Computed values

[PBEsol ΔSCF on r2SCAN+rVV10 geometries] non-crystalline InGaZnO4 carrying 6.9 OH per nm² of surface, Ga atom (bonded to 3 Cl, and to O of the surface) of intact adsorbed GaCl3, areal coverage of 0.86 per square nanometer (remark: its lab check passed, but had no case like this; one small patch, and a learned potential made the glass; the surface is metastable, as it has a lower form; its calibration, in a metal, may not carry over; at best metastable, as a reacted form is lower): Ga 2p3/2 core-electron binding energy (CEBE) from the adsorbate-free substrate's vacuum level on a scale anchored to one measured line = 1123.39 eV